Relaxed structures from a DFT study of Ge on Ga's site at the Ga core of the perfect 60° dislocation in GaAs (F-43m)

They can include metastable forms and reference structures, such as a clean host or a free molecule. Learned potentials proposed many of the starting structures, and made any amorphous part.

The defect in the dipole's cell (As288Ga287Ge, charge -1), relaxed in r2SCAN:
576
Lattice="18.9511 -19.7375 -0.8986 22.6495 19.7375 0.508 0 0 16.0337" pbc="T T T"
As 24.881 -0.432 -0.24
As 23.028 -3.71 -0.001
Ga 18.345 -2.883 -0.007
Ga 25.338 -2.873 -0.002
Ga 23.185 -6.173 0.132
As 16.107 -3.756 0.086
As 30.315 -3.495 0.136
As 20.628 -16.859 0.218
Ga 23.011 -16.025 0.211
As 23.18 -13.56 0.239
As 25.602 -10.282 0.226
Ga 20.921 -9.456 0.224
As 20.876 -6.995 0.16
As 27.952 -6.94 0.189
Ga 16.269 -6.197 0.227
Ga 30.293 -6.024 0.241
Ga 16.053 -16.05 0.299
As 16.246 -13.592 0.347
Ga 25.546 -12.77 0.25
Ga 18.556 -12.749 0.278
As 18.615 -10.291 0.273
Ga 27.949 -9.451 0.259
Ga 14.063 -9.487 0.399
As 14.012 -7.062 0.399
Ga 11.648 -3.015 0.422
Ga 32.807 -2.735 0.411
As 11.143 -0.64 0.386
As 11.781 -10.301 0.531
Ga 9.476 -6.366 0.632
As 7.162 -7.042 0.737
As 40.406 -0.439 0.661
As 33.15 -0.314 0.712
Ga 35.683 0.447 0.725
As 9.473 -3.983 0.751
Ga 5.167 -2.851 0.884
As 36.367 2.853 0.887
Ga 34.435 7.025 0.986
As 5.705 -0.435 1.079
Ga 8.132 0.332 1.072
Ga 1.179 0.444 1.05
As 8.82 2.744 1.139
Ga 32.13 3.907 1.057
As 32.136 6.312 1.103
As 29.948 2.97 1.179
As 11.315 5.998 1.245
Ga 29.814 10.288 1.182
Ga 11.359 3.448 1.261
Ga 13.654 6.918 1.319
Ga 27.573 7.076 1.267
As 13.658 9.437 1.263
As 27.524 9.498 1.275
Ga 16.003 10.264 1.338
As 16.063 12.75 1.335
Ga 25.491 3.721 1.419
As 18.412 6.146 1.402
As 25.329 6.174 1.36
Ga 20.719 6.976 1.403
As 20.672 9.439 1.375
Ga 22.976 10.278 1.357
As 23.028 12.736 1.384
Ga 18.421 13.554 1.389
Ga 25.328 13.596 1.35
As 18.61 16.018 1.447
As 25.5 16.047 1.427
As 14.455 -0.544 1.541
As 16.262 2.831 1.456
As 23.243 2.854 1.503
Ga 18.568 3.68 1.486
Ga 20.982 16.859 1.466
As 21.395 -0.441 1.736
As 28.51 -0.359 1.69
Ga 16.688 0.383 1.66
Ga 23.662 0.411 1.719
Ga 30.774 0.657 1.67
As 19.531 -3.718 2.019
As 26.614 -3.663 2.043
Ga 21.809 -2.883 1.975
Ga 14.939 -2.929 2.072
Ga 28.958 -2.782 2.067
Ga 19.514 -16.024 2.228
Ga 22.029 -12.735 2.244
As 22.089 -10.27 2.229
Ga 24.421 -9.454 2.22
As 17.421 -7.02 2.231
As 24.393 -6.979 2.152
Ga 19.701 -6.174 2.157
Ga 26.722 -6.139 2.17
As 17.173 -16.887 2.269
As 19.697 -13.565 2.271
As 29.118 -10.322 2.284
Ga 17.472 -9.469 2.283
As 31.476 -6.895 2.285
Ga 15.142 -12.754 2.368
As 15.185 -10.311 2.389
Ga 12.873 -6.262 2.42
Ga 33.851 -6.113 2.424
As 12.755 -3.848 2.405
As 33.992 -3.63 2.431
Ga 36.422 -2.867 2.55
Ga 10.638 -9.519 2.555
As 10.615 -7.119 2.608
As 36.913 -0.43 2.643
Ga 39.308 0.419 2.657
Ga 6.073 -6.199 2.764
Ga 8.462 -3.09 2.798
As 6.158 -3.768 2.862
Ga 35.373 3.729 2.947
As 2.259 -0.411 3.047
As 35.492 6.173 2.982
As 9.05 -0.723 3.098
Ga 4.64 0.44 3.079
As 5.196 2.866 3.11
Ga 7.648 3.62 3.138
Ga 30.991 7.115 3.116
As 33.021 3.111 3.174
Ga 28.839 3.849 3.216
As 7.756 6.111 3.16
As 28.729 6.277 3.235
Ga 10.138 6.888 3.228
As 30.963 9.521 3.16
Ga 12.489 10.316 3.245
As 12.673 2.704 3.303
As 14.883 6.118 3.347
Ga 26.395 10.315 3.289
As 26.425 12.75 3.336
Ga 13.153 0.234 3.423
As 26.653 2.887 3.416
Ga 14.996 3.633 3.416
As 21.894 6.154 3.41
Ga 17.212 6.961 3.391
Ga 24.175 6.998 3.363
As 17.182 9.438 3.352
As 24.118 9.452 3.352
Ga 19.511 10.26 3.377
As 19.571 12.726 3.391
Ga 21.899 13.563 3.395
Ga 24.424 16.893 3.444
As 19.784 2.854 3.512
Ga 22.063 3.696 3.486
As 22.091 16.022 3.458
Ga 27.199 0.47 3.648
As 17.918 -0.444 3.71
As 24.925 -0.419 3.731
Ga 20.183 0.407 3.698
Ge 31.869 0.998 3.766
As 23.035 -3.702 4.007
Ga 18.349 -2.878 4.001
Ga 25.344 -2.859 4.002
Ga 23.19 -6.165 4.14
As 16.111 -3.748 4.094
As 20.63 -16.859 4.222
Ga 23.013 -16.024 4.217
As 23.184 -13.557 4.246
As 25.608 -10.274 4.234
Ga 20.927 -9.449 4.231
As 20.882 -6.988 4.168
As 27.966 -6.918 4.2
Ga 16.276 -6.188 4.234
As 30.351 -3.437 4.152
Ga 16.11 -16.035 4.293
Ga 25.55 -12.765 4.258
Ga 18.57 -12.739 4.283
As 18.622 -10.283 4.281
Ga 27.955 -9.437 4.269
Ga 30.309 -5.985 4.258
As 16.266 -13.581 4.352
Ga 14.075 -9.466 4.408
As 14.019 -7.045 4.407
Ga 11.648 -3.013 4.43
Ga 32.89 -2.735 4.444
As 11.143 -0.638 4.394
As 11.793 -10.262 4.541
Ga 9.476 -6.364 4.64
As 7.161 -7.039 4.744
As 40.4 -0.434 4.656
Ga 35.934 0.439 4.688
As 9.473 -3.981 4.76
As 33.566 -0.34 4.821
Ga 5.167 -2.851 4.891
As 36.458 2.86 4.895
Ga 34.444 7.072 5.007
As 5.704 -0.435 5.084
Ga 8.132 0.333 5.079
Ga 1.176 0.443 5.052
As 8.82 2.745 5.147
As 32.114 6.483 5.149
Ga 32.071 4.12 5.178
Ga 29.813 10.29 5.188
As 29.823 3.309 5.345
Ga 11.361 3.45 5.269
As 11.317 6.001 5.253
Ga 13.656 6.921 5.327
Ga 27.572 7.077 5.253
As 13.66 9.441 5.271
As 27.523 9.501 5.273
Ga 16.004 10.273 5.344
As 16.061 12.762 5.339
Ga 25.483 3.727 5.408
As 18.414 6.147 5.408
As 25.328 6.178 5.361
Ga 20.721 6.977 5.407
As 20.674 9.44 5.381
Ga 22.978 10.278 5.361
As 23.028 12.737 5.39
Ga 18.421 13.557 5.395
Ga 25.329 13.597 5.355
As 18.611 16.022 5.447
As 25.499 16.048 5.432
As 14.456 -0.541 5.549
As 16.263 2.833 5.463
As 23.239 2.856 5.5
Ga 18.569 3.681 5.49
Ga 20.984 16.863 5.469
As 21.408 -0.436 5.732
As 28.388 -0.292 5.729
Ga 16.689 0.385 5.666
Ga 23.68 0.416 5.695
Ga 30.404 1.018 5.794
As 19.534 -3.712 6.026
As 26.636 -3.631 6.048
Ga 21.812 -2.878 5.98
Ga 14.941 -2.925 6.08
Ga 28.982 -2.713 6.077
Ga 19.528 -16.021 6.239
As 22.096 -10.263 6.237
Ga 24.428 -9.444 6.228
As 17.428 -7.008 6.239
As 24.403 -6.967 6.16
Ga 19.707 -6.166 6.165
Ga 26.732 -6.114 6.178
As 17.195 -16.883 6.28
As 19.705 -13.561 6.278
Ga 22.036 -12.729 6.252
As 29.121 -10.318 6.292
Ga 17.485 -9.455 6.292
As 31.483 -6.888 6.295
Ga 15.177 -12.725 6.373
As 15.202 -10.289 6.395
Ga 12.876 -6.253 6.43
Ga 33.86 -6.121 6.443
As 12.756 -3.84 6.415
As 34.02 -3.637 6.475
Ga 10.641 -9.501 6.569
As 10.618 -7.104 6.62
Ga 36.454 -2.87 6.566
As 36.984 -0.441 6.686
Ga 39.353 0.417 6.687
Ga 6.073 -6.198 6.774
Ga 8.461 -3.089 6.807
As 6.157 -3.767 6.871
Ga 32.521 0.689 6.901
Ga 35.436 3.792 6.91
As 33.16 3.075 7.041
As 35.538 6.218 6.979
As 9.048 -0.722 7.108
As 2.259 -0.41 7.052
Ga 4.64 0.44 7.085
As 5.197 2.867 7.118
Ga 7.648 3.621 7.146
As 7.758 6.113 7.168
Ga 10.14 6.89 7.236
Ga 30.965 7.186 7.173
As 30.955 9.578 7.196
As 12.674 2.706 7.312
Ga 28.68 4.036 7.309
As 28.675 6.423 7.306
Ga 12.491 10.32 7.254
Ga 26.394 10.316 7.295
As 26.424 12.752 7.343
Ga 13.153 0.236 7.431
Ga 14.998 3.633 7.424
As 14.885 6.119 7.355
As 21.893 6.156 7.416
Ga 17.215 6.961 7.397
Ga 24.173 7.002 7.37
As 17.185 9.439 7.356
As 24.117 9.454 7.359
Ga 19.514 10.261 7.384
As 19.573 12.727 7.398
Ga 21.901 13.564 7.402
As 19.782 2.854 7.517
As 26.579 2.924 7.454
Ga 22.059 3.698 7.489
As 22.092 16.024 7.463
Ga 24.426 16.894 7.451
As 17.92 -0.444 7.714
Ga 20.187 0.408 7.697
Ga 27.1 0.504 7.656
As 24.865 -0.417 7.754
As 23.034 -3.701 8.014
Ga 18.348 -2.878 8.008
Ga 25.342 -2.855 8.005
Ga 23.192 -6.164 8.147
As 16.11 -3.749 8.102
As 20.64 -16.856 8.235
Ga 23.019 -16.022 8.228
As 25.61 -10.271 8.242
Ga 20.931 -9.448 8.24
As 20.884 -6.987 8.176
As 27.968 -6.914 8.206
Ga 16.274 -6.19 8.243
As 30.357 -3.424 8.164
Ga 16.118 -16.035 8.3
As 23.187 -13.555 8.255
Ga 25.552 -12.763 8.266
Ga 18.578 -12.738 8.292
As 18.627 -10.281 8.29
Ga 27.957 -9.434 8.276
Ga 30.311 -5.979 8.265
As 16.276 -13.579 8.359
Ga 14.071 -9.473 8.414
As 14.017 -7.05 8.415
Ga 11.648 -3.008 8.441
As 11.142 -0.633 8.404
As 11.787 -10.276 8.547
Ga 32.901 -2.741 8.485
Ga 9.476 -6.356 8.653
As 40.433 -0.439 8.681
Ga 35.952 0.436 8.712
As 7.159 -7.018 8.766
As 9.473 -3.975 8.771
As 33.578 -0.338 8.784
Ga 5.164 -2.851 8.901
As 36.463 2.868 8.878
Ga 34.44 7.055 9.001
As 5.697 -0.434 9.096
Ga 8.128 0.332 9.089
Ga 1.196 0.444 9.068
Ga 32.137 3.991 9.059
As 32.126 6.381 9.116
As 8.817 2.744 9.157
As 29.88 3.191 9.218
Ga 29.804 10.317 9.221
Ga 11.36 3.449 9.278
As 11.316 6 9.261
Ga 13.656 6.918 9.335
Ga 27.527 7.15 9.316
As 13.661 9.438 9.279
As 27.504 9.556 9.312
Ga 25.432 3.744 9.444
As 18.415 6.146 9.416
As 25.306 6.195 9.386
Ga 20.722 6.977 9.418
As 20.675 9.44 9.391
Ga 16.008 10.263 9.352
Ga 22.979 10.28 9.373
As 16.07 12.748 9.351
As 23.027 12.739 9.4
Ga 18.427 13.55 9.407
Ga 25.33 13.595 9.367
As 25.496 16.048 9.443
As 16.266 2.831 9.471
As 23.203 2.86 9.524
Ga 18.572 3.68 9.5
As 18.625 16.014 9.466
Ga 20.996 16.861 9.482
As 14.458 -0.542 9.557
As 21.382 -0.442 9.747
As 28.289 -0.352 9.731
Ga 16.693 0.383 9.674
Ga 23.641 0.42 9.717
Ga 30.283 0.927 9.929
As 19.531 -3.716 10.034
Ga 21.808 -2.882 9.988
As 26.619 -3.651 10.055
Ga 14.94 -2.927 10.089
Ga 28.967 -2.76 10.093
Ga 19.53 -16.021 10.249
As 22.094 -10.266 10.246
Ga 24.426 -9.45 10.236
As 17.426 -7.012 10.247
As 24.396 -6.974 10.168
Ga 19.705 -6.17 10.172
Ga 26.725 -6.131 10.186
As 17.198 -16.883 10.29
As 19.707 -13.562 10.288
Ga 22.036 -12.731 10.261
As 29.119 -10.321 10.299
Ga 17.483 -9.458 10.298
As 31.481 -6.895 10.3
Ga 15.174 -12.73 10.376
As 15.199 -10.293 10.402
Ga 12.874 -6.259 10.437
As 12.755 -3.845 10.422
Ga 33.862 -6.141 10.451
As 34.029 -3.665 10.489
Ga 10.638 -9.512 10.574
As 10.616 -7.114 10.628
Ga 36.458 -2.872 10.578
As 37.006 -0.444 10.701
Ga 39.367 0.417 10.7
Ga 32.557 0.723 10.743
Ga 6.07 -6.192 10.796
Ga 8.46 -3.089 10.818
As 6.155 -3.762 10.885
Ga 35.449 3.783 10.899
As 33.16 3.081 11.025
As 35.534 6.209 10.979
As 9.049 -0.723 11.117
As 2.253 -0.408 11.077
Ga 4.636 0.44 11.102
As 5.193 2.867 11.132
Ga 30.989 7.127 11.143
Ga 7.646 3.62 11.157
Ga 28.747 3.954 11.224
As 7.756 6.112 11.177
Ga 10.138 6.888 11.244
As 30.963 9.53 11.189
As 12.673 2.703 11.32
As 28.7 6.356 11.277
Ga 12.49 10.314 11.26
Ga 26.382 10.334 11.335
Ga 13.154 0.233 11.439
As 26.601 2.92 11.443
Ga 14.998 3.63 11.432
As 14.885 6.115 11.362
As 21.885 6.156 11.435
Ga 17.215 6.957 11.407
Ga 24.163 7.006 11.395
As 17.186 9.433 11.367
As 24.111 9.458 11.378
Ga 19.513 10.259 11.396
As 19.573 12.726 11.413
As 26.419 12.765 11.367
Ga 21.9 13.565 11.416
As 19.775 2.853 11.536
Ga 22.049 3.698 11.518
As 22.091 16.025 11.483
Ga 24.424 16.895 11.465
As 17.916 -0.447 11.729
Ga 20.182 0.406 11.718
Ga 27.059 0.499 11.686
As 24.837 -0.432 11.765
As 23.025 -3.709 12.023
Ga 18.347 -2.882 12.018
Ga 25.333 -2.869 12.015
As 16.109 -3.754 12.111
Ga 23.009 -16.025 12.242
Ga 20.926 -9.452 12.248
As 20.878 -6.992 12.185
As 27.961 -6.926 12.214
Ga 23.186 -6.171 12.156
As 30.346 -3.448 12.172
As 20.624 -16.858 12.253
Ga 16.107 -16.039 12.305
As 23.181 -13.559 12.267
Ga 25.548 -12.768 12.276
Ga 18.571 -12.741 12.299
As 18.621 -10.285 12.298
As 25.606 -10.277 12.251
Ga 27.954 -9.443 12.285
Ga 16.272 -6.194 12.251
Ga 30.306 -6 12.272
As 16.268 -13.584 12.365
Ga 14.067 -9.479 12.422
As 14.015 -7.056 12.423
Ga 11.647 -3.015 12.448
As 11.143 -0.639 12.411
Ga 32.887 -2.766 12.477
As 11.784 -10.287 12.552
Ga 9.475 -6.366 12.661
As 33.526 -0.351 12.656
As 40.395 -0.432 12.72
Ga 35.916 0.432 12.696
As 7.162 -7.046 12.769
As 9.472 -3.983 12.778
Ga 5.165 -2.846 12.913
As 36.451 2.861 12.881
Ga 34.438 7.043 13.005
As 5.704 -0.432 13.106
Ga 8.132 0.333 13.098
Ga 1.173 0.444 13.093
Ga 32.135 3.965 13.066
As 32.128 6.357 13.118
As 8.819 2.744 13.165
As 29.884 3.153 13.189
Ga 29.815 10.281 13.22
Ga 11.36 3.447 13.286
As 11.316 5.997 13.268
Ga 13.655 6.915 13.342
Ga 27.565 7.081 13.311
As 13.661 9.433 13.285
As 27.52 9.504 13.313
As 18.41 6.144 13.429
As 25.321 6.181 13.393
Ga 20.716 6.976 13.433
As 20.67 9.439 13.403
Ga 16.008 10.257 13.362
Ga 22.973 10.28 13.388
As 16.069 12.74 13.362
As 23.026 12.739 13.412
Ga 18.423 13.554 13.42
Ga 25.324 13.604 13.384
As 16.26 2.829 13.483
As 23.232 2.856 13.534
Ga 18.565 3.678 13.515
Ga 25.474 3.73 13.46
As 18.612 16.021 13.489
As 25.497 16.053 13.456
Ga 20.984 16.865 13.498
As 14.454 -0.546 13.567
As 28.279 -0.374 13.73
Ga 16.687 0.381 13.686
Ga 23.658 0.416 13.747
As 21.393 -0.441 13.766
Ga 30.276 0.897 13.935
As 19.53 -3.717 14.044
Ga 21.808 -2.883 14
As 26.607 -3.665 14.063
Ga 14.938 -2.932 14.098
Ga 28.952 -2.786 14.099
Ga 24.419 -9.458 14.245
As 24.389 -6.982 14.176
Ga 19.702 -6.172 14.182
Ga 26.718 -6.143 14.194
As 17.153 -16.887 14.314
Ga 19.501 -16.027 14.265
As 19.692 -13.568 14.3
Ga 22.026 -12.738 14.271
As 22.087 -10.272 14.255
As 29.117 -10.328 14.308
Ga 17.478 -9.463 14.307
As 17.423 -7.015 14.256
As 31.477 -6.91 14.306
Ga 15.166 -12.737 14.384
As 15.194 -10.3 14.411
Ga 12.872 -6.266 14.446
As 12.754 -3.851 14.43
Ga 33.853 -6.141 14.453
As 34.001 -3.665 14.499
Ga 10.638 -9.526 14.583
As 10.615 -7.125 14.636
Ga 36.418 -2.862 14.592
Ga 39.276 0.418 14.729
Ga 32.566 0.66 14.651
Ga 6.072 -6.2 14.793
Ga 8.461 -3.091 14.824
As 36.859 -0.419 14.758
As 6.157 -3.769 14.889
Ga 35.428 3.774 14.903
As 33.154 3.028 15.025
As 35.527 6.2 14.986
As 9.05 -0.724 15.124
As 2.264 -0.41 15.081
Ga 4.642 0.441 15.108
As 5.196 2.867 15.138
Ga 7.648 3.62 15.164
As 7.756 6.11 15.185
Ga 31.001 7.097 15.158
As 30.968 9.505 15.199
As 12.671 2.703 15.329
Ga 28.818 3.879 15.263
As 28.725 6.295 15.29
Ga 10.138 6.884 15.252
Ga 12.489 10.305 15.266
Ga 26.393 10.314 15.326
Ga 13.152 0.232 15.449
Ga 14.994 3.631 15.443
As 14.881 6.116 15.373
As 21.891 6.153 15.44
Ga 17.211 6.958 15.418
Ga 24.171 6.999 15.399
As 17.182 9.433 15.379
As 24.115 9.452 15.382
Ga 19.509 10.258 15.405
As 19.571 12.724 15.42
As 26.423 12.75 15.367
Ga 21.898 13.563 15.424
As 19.782 2.853 15.543
As 26.643 2.889 15.458
Ga 22.061 3.695 15.523
As 22.092 16.022 15.489
Ga 24.424 16.895 15.474
As 17.915 -0.448 15.738
Ga 20.18 0.405 15.729
Ga 27.133 0.46 15.743
